Computed values

crystal & symmetry & system & functional & remark & result \\
\hline
process Al(Me-amd)(C2H5)2_ad → Al(Me-amd)(C2H5)_ad + C2H5_ad on the Al/Ru-terminated RuAl(110) slab & - & Me-amd: N,N'-dimethylacetamidinate & r2SCAN+rVV10//rev-vdW-DF2 & the same calculation in rev-vdW-DF2 missed its lab check; the slab's lower magnetic state isn't used & activation energy from the adsorbed reactant 0.46 eV; TS energy vs. gas-phase reactant -2.34 eV \\
saddle point for the gas-phase MoBr4 + Al(CH3)3 → Mo(CH3)Br3 + Al(CH3)2Br ligand-exchange reaction & - & triplet channel, reaction step 2 of 2 & ωB97X-V & - & Al–Br distance (bond formed in the reaction) 2.38 Å; Al-Br Mayer bond order (bond formed by the reaction) 0.70 \\
gas-phase abstraction Cu(P(CH3)3)Cp + OH → Cu(P(CH2)(CH3)2)Cp + H2O & - & - & PBE0-D3(BJ)//ωB97X-D3(BJ) & the same calculation in ωB97M-V missed its lab check on activation energies & enthalpy of activation at 298 K (doublet pathway, from separated reactants) -66.1 kJ mol⁻¹ \\
Mo(110), with half a layer of O in threefold hollows (2×1) & - & one impact of a neutral 25 eV Kr atom, incident along the normal, aimed at a point 0.1 Å from the highest Mo atom, on a line that passes 1.77 Å from O 1.1 Å above the top and 1.78 Å from O 1.1 Å above the top, slab at 0 K, at the moment of the greatest force on the projectile & PBEsol on r2SCAN geometries & not checked against measurements; one trajectory, not a mean & PE vs. resting slab + distant projectile 13.79 eV \\
first transition state in the aqueous cleavage of the Si-O bond of Si(OH)3-OC2H5 (a cluster model of deposited SiO2) by OH⁻ & - & 3 further explicit waters, etchant at 1 mol/L, associative path; at this point: Si-O forms & ωB97M-V/SMD//B3LYP-D4 & - & Wiberg bond order between the central Si and the leaving O 0.65; q_IAO(central Si) 1.88 e; intrinsic atomic orbital (IAO) charge of the departing oxygen -0.79 e; WBI of the forming Si–O bond 0.22 \\
OH-terminated α-cristobalite SiO2(101) with 4.9 OH nm⁻² as single silanols & - & reaction O-H* + SnCl4 → O-SnCl3* + HCl (first ligand exchange), slab area 1.63 nm² per cell & transition-state theory on HSE06-D3(BJ)//r2SCAN+rVV10 & r2SCAN+rVV10 missed its lab check on barriers; the products lie above the transition state & log10(k_f/s⁻¹) at 300 °C starting from the adsorbed pre-reaction complex 5.0; log10(k_f/s⁻¹) at 400 °C starting from the adsorbed pre-reaction complex 6.0 \\
Ta3N5 (amorphous) & - & one H2 molecule, most stable site in a single supercell, center 2.58 Å from the nearest unperturbed host atom, shortest guest–host distance d(H–N) = 2.45 Å, static & r2SCAN+rVV10 & a learned potential made the glass; for the intact gas, which may also react with the glass & highest harmonic vibrational wavenumber of the guest in the rigid glass 4350 cm⁻¹; guest harm. vib. freq. (2nd highest, glass fixed) 560 cm⁻¹; guest harm. vib. freq. (3rd highest, glass fixed) 460 cm⁻¹; 4th highest guest harmonic frequency in the frozen-host approximation 410 cm⁻¹; 5th highest guest harmonic frequency in the frozen-host approximation 310 cm⁻¹; 6th highest guest harmonic frequency in the frozen-host approximation 160 cm⁻¹ \\
gaseous SiMe2(vinyl) & - & name: dimethyl(vinyl)silicon & G0W0@ωB97X-D3(BJ)//ωB97X-D3(BJ) & not checked against measurements & binding energy of occupied level 7 counted down from the HOMO, degenerate levels counted once 13.9 eV; binding energy of occupied level 8 counted down from the HOMO, degenerate levels counted once 14.5 eV; binding energy of occupied level 9 counted down from the HOMO, degenerate levels counted once 14.6 eV; binding energy of occupied level 10 counted down from the HOMO, degenerate levels counted once 15.1 eV; binding energy of occupied level 11 counted down from the HOMO, degenerate levels counted once 16.2 eV; binding energy of occupied level 12 counted down from the HOMO, degenerate levels counted once 19.0 eV \\
silicon-I & - & Se_Si–H_i, most stable geometry for each charge state & DFT-HSE06 & a charge isn't stable at this strain & formation energy relative to the unstrained crystal at -2% biaxial strain in the (001) plane, most stable orientation, defect charge 0 60 meV; formation energy relative to the unstrained crystal at +2% biaxial strain in the (001) plane, most stable orientation, defect charge 0 -205 meV; ΔE_form (-1% strain, uniaxial stress ∥ [110], q = 0, most stable orientation) 14 meV; ΔE_form (+1% strain, uniaxial stress ∥ [110], q = 0, most stable orientation) -35 meV \\
SiBr2Cl2* → SiBr2Cl* + Cl* on Si-terminated HfSi(210) (b < c < a) & - & - & harmonic transition-state theory on RPBE//rev-vdW-DF2 & the saddle is mainly another motion than the bond's breaking; the reactant is unbound in this method, so this means little & log10 of the rate constant of the forward reaction in s⁻¹ at 200 °C 8.5; log10 of the rate constant of the forward reaction in s⁻¹ at 300 °C 9.2; log10 of the rate constant of the forward reaction in s⁻¹ at 400 °C 9.7 \\
hafnium oxide & Pca21, orthorhombic & N_O defect, 4-fold Hf-coordinated O site, mean distance 2.18 Å, total magnetic moment 0 μB for q = +7 and 1 μB for q = +6 & DFT-HSE06 & it has rearranged away from the named sites; a lower electronic state was found; one charge is never the lowest (negative U); an unsure charge correction; one vibration describes it poorly; a lower structure may be missing; such values missed their lab check & mean number of phonons emitted (Huang–Rhys factor) on relaxing in charge state +7 from the charge +6 geometry 49; accepting-mode phonon energy ħΩ for charge state +7, along the +7/+6 configuration coordinate 52 meV; mean number of phonons emitted (Huang–Rhys factor) on relaxing in charge state +6 from the charge +7 geometry 150; accepting-mode phonon energy ħΩ for charge state +6, along the +7/+6 configuration coordinate 24 meV \\
amorphous mixed oxide of indium, gallium and zinc in the atomic proportions 2:1:1 & - & In atom (neighbours O at 2.06, 2.11, 2.14 and 2.24 Å; H at 1.81 Å; nearest metal Ga at 3.05 Å; 1.81 Å from the defect) at an O vacancy holding one H (charge +1; as H on metal; the missing O was bonded to 3 In; nearest metals In at 1.9 Å, In at 2.1 Å, In at 2.3 Å, In at 3.1 Å and Ga at 3.3 Å) & HSE06 ΔSCF on r2SCAN geometries & not checked against measurements; a learned potential made the glass; without the cell's charged background, about 0.2 eV higher per unit of positive charge & In 3d core-level binding energy shift relative to the In average in the defect-free film 0.37 eV \\
SiH2Cl2 adsorbed on Si-terminated PtSi(011) (axes b < a < c) with 17.7 Pt per nm² adsorbed beforehand & - & cell cross-section 1.58 nm^2 & optB88-vdW//rev-vdW-DF2 & the same calculation in rev-vdW-DF2 missed its lab check on clean surfaces; an adsorbed state may be short-lived; it may split as it lands; it binds differently on the clean surface & weakening of adsorption relative to the clean surface (positive if weaker) -0.26 eV \\
baddeleyite (zirconia) & - & Ga_Zr–Ta_Zr, charge -1, spin 1/2, about C1 symmetry, nucleus: O with 1 Ga at 2.07 Å, 2 Zr at 2.17 to 2.42 Å and 1 Ta at 2.22 Å, 2.22 Å from the atom with the most spin & PBEsol on HSE06 geometries & - & ¹⁷O isotropic hyperfine coupling constant -0.33 MHz; electron–nuclear dipolar coupling constant T for ¹⁷O (A∥ = A_iso + 2T) -2.81 MHz; ¹⁷O quadrupole coupling constant -2.41 MHz; net spin within the atom's Voronoi cell 0.027 electrons \\
beta-silicon nitride & - & Mg_Si–Si_N, charge -2, spin 1/2, on the N site with 3 Si at a mean 1.74 Å, about Cs symmetry, nucleus: N with 3 Si at 1.69 to 1.78 Å, 2.83 Å from the atom with the most spin, mean of 2 alike & r2SCAN on HSE06 geometries & - & ¹⁴N quadrupole coupling constant e²qQ/h -2.30 MHz; net spin within the atom's Voronoi cell 0.063 electrons \\
α-alumina & - & Ca_Al–La_Al, charge state -1 & DFT-r2SCAN & such values missed their lab check & defect-induced change in the 1s binding energy of one oxygen atom 4.1 Å from the center of the defect (initial-state model, relative to the perfect crystal) -0.72 eV \\
amorphous mixed oxide of indium, gallium and zinc in the atomic proportions 4:2:3 & - & O atom (bonded to 1 In, 1 Ga and 2 Zn; 3.97 Å from the defect) at interstitial H (charge +1; as a hydroxyl; nearest metals In at 2.6 Å, In at 2.7 Å, In at 2.8 Å, In at 2.9 Å and Ga at 3.1 Å) & HSE06 on r2SCAN geometries & such values missed their lab check; a learned potential made the glass & C_Q(¹⁷O) -2.61 MHz \\
a-Al2O3/a-InGaZn4O7 stack & - & added S atom (bonded to 2 Zn at 2.24 to 2.26 Å, 1 Al at 2.29 Å and 1 Ga at 2.31 Å; 0.1 Å into the amorphous Al2O3 from the interface) at an O vacancy with added S (charge 0; 0.1 Å into the amorphous Al2O3 from the interface) in a stack & DFT-HSE06 & one small model of the interface; includes a wider rearrangement of the stack & sulfur partial atomic charge (IAO scheme, ground state) -0.65 e \\
(01-12) surface of GaF3 with one extra GaF3 unit & - & ligand transfer F* + SiCl2(CH3)2 → Cl* + SiFCl(CH3)2, which hands Cl to the added Ga atom (originally bonded to 6 F), 2.01 nm^2 surface supercell & rev-vdW-DF2//r2SCAN+rVV10 & not checked against measurements; includes a rearrangement after desorption; the product has a lower form & E_des of the gaseous product -0.27 eV \\
Ru(0001), with a quarter layer of O in hcp hollows (2×2) & - & surface Ru atom (bonded to O and 9 Ru, and to 2 C and Co of the adsorbate; 1.0 Å below the adsorbate-free surface's top heavy atom) beside reacted dicobalt hexacarbonyl tert-butylacetylene (split into C12H9Co2O6 (on O and Ru) and H (on Ru)), coverage 0.57 per nm² & RPBE ΔSCF on r2SCAN+rVV10 geometries & its lab check passed, but had no case like this; other products may be lower & Ru 3d5/2 BE (vs. E_F, one-point calibration to experiment) 280.13 eV; ΔE_B(Ru 3d5/2) relative to the substrate line 0.14 eV \\
amorphous InGaO_x (In/Ga = 2/1) & - & Ga atom (bonded to 5 O; 3.18 Å from the defect) at interstitial H (charge +1; as a hydroxyl; nearest metals In at 2.5 Å, In at 2.6 Å, In at 2.8 Å, Ga at 2.8 Å and In at 3.1 Å) & DFT-r2SCAN & such values missed their lab check; a learned potential made the glass & C_Q(⁷¹Ga) 16.2 MHz; η_Q 0.46 \\
3C-silicon carbide & - & Mn_i defect, lowest-energy structure on the migration pathway & DFT-r2SCAN & not checked against measurements & principal value of the isotropic elastic dipole tensor, P, for q = +1 and E_F = E_VBM (positive = expansive) 11.4 eV \\
single niobium adatom on suspended monolayer HfSe2 (1T polytype) without defects & - & - & r2SCAN+rVV10 & not checked against measurements; may not be converged & permeation barrier across the sheet, referenced to the landing site 2.21 eV \\
Ge_2Si≡Ge• near SiO2 on relaxed Si0.25Ge0.75(001) & - & 0.5 Å into the Si0.25Ge0.75 from interface 2, total charge 0, reaction: Ge• + HF → Ge-F + H & DFT-HSE06 & one path at one site in one model; not checked against measurements & total-energy change from initial to final state 1.51 eV \\